First-principles data

We ran WC on MgPd₄Zn₃ in P4/mmm, tetragonal and found that its DOS within ~0.4 eV of E_F is 0.261 states/eV per atom. We ran r²SCAN+SOC on a neutral Nb vacancy (site 1 of 2) in Ta5Nb3C8 in P4/mmm (32-atom cell) and found that its DOS within ~0.4 eV of E_F is 0.312 states/eV per atom. When a neutral vacancy on the vanadium sublattice in V₆IrGa in Pm3̄, cubic (32-atom host supercell) is calculated with PBEsol, the DOS within ~0.4 eV of E_F is 0.982 states/eV per atom. We ran r²SCAN+SOC on Cu at the Au position in Mg₂Y₃Au₂AgIn in Cm, monoclinic (on 1 of 6 sublattice sites) and found that its DOS within ~0.4 eV of E_F is 0.618 states/eV per atom. We ran r²SCAN+SOC on a neutral vacancy on the Ge sublattice (next to 2 Ge and 2 Sn) in SnGe₃ in I4̄2d, tetragonal (32-atom host supercell) and found that its DOS within ~0.4 eV of E_F is 0.186 states/eV per atom. We ran r²SCAN on Rb2PdAgF6 in I4/mmm and found that its DOS within ~0.4 eV of E_F is 0.288 states/eV per atom. We ran HISS on Nb at the Ta position in TaIrCo in P6₃/mmc, hexagonal (Nb doping level: 25%) and found that its DOS within ~0.4 eV of E_F is 0.460 states/eV per atom. We ran r²SCAN on Ca₂La₄As₃N₂ in I4/mmm, tetragonal and found that its DOS within ~0.4 eV of E_F is 0.225 states/eV per atom. When a neutral vacancy on the vanadium sublattice (site 4 of 5) in V₁₂Pt₃As in Pmmm, orthorhombic (32-atom host supercell) is calculated with vdW-DF3-opt1, the DOS within ~0.4 eV of E_F is 1.159 states/eV per atom. When HfRhPdSn in F4̄3m, cubic is calculated with HSE06, the DOS within ~0.4 eV of E_F is 0.431 states/eV per atom. When Sr₂PdSn₃ in Fmmm, orthorhombic is calculated with PBEsol, the DOS within ~0.4 eV of E_F is 0.455 states/eV per atom. We ran LDA on Ti₂CoNiSi₂ in Pmc2₁, orthorhombic and found that its DOS within ~0.4 eV of E_F is 0.736 states/eV per atom. We ran PBEsol on a neutral C-on-N antisite in HgFeC₄N₄S₄ in I4̄, tetragonal (28-atom host supercell) and found that its DOS within ~0.4 eV of E_F is 0.191 states/eV per atom, its degree of spin polarisation around E_F is -90.02 %, its net spin magnetization integrated over the cell is 9 μ_B and its max. atomic spin moment m_s is 3.221 μ_B. We ran r²SCAN on a neutral Ir-on-Ni antisite in RuIr₆Ni in P4/mmm, tetragonal (32-atom host supercell) and found that its DOS within ~0.4 eV of E_F is 0.948 states/eV per atom. When neutral interstitial B in Zr₆BI₁₂ in R3̄, rhombohedral (38-atom host supercell) is calculated with HISS, the DOS within ~0.4 eV of E_F is 0.203 states/eV per atom. When Ba₃NiRu₂Ir₃Sb₅As in P1, triclinic is calculated with HSE06, the DOS within ~0.4 eV of E_F is 0.449 states/eV per atom. We ran HISS on W₂P₃ in C2/m, monoclinic and found that its DOS within ~0.4 eV of E_F is 0.219 states/eV per atom. When Ta₃NbRu₄ in P4/mmm, tetragonal is calculated with WC, the DOS within ~0.4 eV of E_F is 0.843 states/eV per atom. We ran HSE06 on a neutral vacancy on the Nb sublattice (site 3 of 3) in Nb₇Pt in R3̄m, rhombohedral (32-atom host supercell) and found that its DOS within ~0.4 eV of E_F is 0.701 states/eV per atom. When Rh at the Sb position (site 1 of 3) in hexagonal Sb₂Te (on 1 of 24 sublattice sites) is calculated with r²SCAN+D3(BJ), the DOS within ~0.4 eV of E_F is 0.287 states/eV per atom. We ran r²SCAN+rVV10 on a neutral vacancy on the W sublattice (next to 6 Nb and 2 W) in Nb₃W₅ in Im3̄m, cubic (32-atom host supercell) and found that its DOS within ~0.4 eV of E_F is 0.611 states/eV per atom. We ran PBEsol on Al₅BN₃As₃ in P3m1, trigonal and found that its DOS within ~0.4 eV of E_F is 0.146 states/eV per atom. We ran HSE06+D3(BJ) on a neutral Zr-on-Ti antisite in ZrTiTe₄ in P2/m, monoclinic (24-atom host supercell) and found that its DOS within ~0.4 eV of E_F is 0.242 states/eV per atom. When LaPt₂PdSi₂ in C2/m, monoclinic is calculated with HISS, the DOS within ~0.4 eV of E_F is 0.376 states/eV per atom. When neutral interstitial Se in La₂AsSe in P4/mmm, tetragonal (32-atom host supercell) is calculated with HSE06, the DOS within ~0.4 eV of E_F is 0.279 states/eV per atom. When MgFeC₂O₆ in R3̄, rhombohedral is calculated with MS1, the DOS within ~0.4 eV of E_F is 0.278 states/eV per atom, the degree of spin polarisation around E_F is -100 % and the max. atomic spin moment m_s is 3.686 μ_B. When a neutral Al vacancy in Hf2RhAl3 in R-3m (24-atom cell) is calculated with optB86b-vdW, the DOS within ~0.4 eV of E_F is 0.803 states/eV per atom. When Sc substituting for Nb (next to 2 Al, 6 Mo and 6 Nb) in Nb6Mo5Al in C2/m (1 in 12) is calculated with r²SCAN, the DOS within ~0.4 eV of E_F is 0.686 states/eV per atom. We ran BEEF-vdW on Pd₅CuSe₈ in I4̄m2, tetragonal and found that its DOS within ~0.4 eV of E_F is 0.511 states/eV per atom. We ran HSE06 on Ti₂W₄CN₅ in P3m1, trigonal and found that its DOS within ~0.4 eV of E_F is 0.311 states/eV per atom. We ran OFR2 on Ti₆Ir₅ in Cmmm, orthorhombic and found that its DOS within ~0.4 eV of E_F is 0.878 states/eV per atom. We ran r²SCAN+rVV10 on Nb8FeS9 in R3m (close pair) and found that its DOS within ~0.4 eV of E_F is 0.556 states/eV per atom, its degree of spin polarisation around E_F is -12.61 %, its net spin magnetization integrated over the cell is 5.49 μ_B and its max. atomic spin moment m_s is 3.152 μ_B.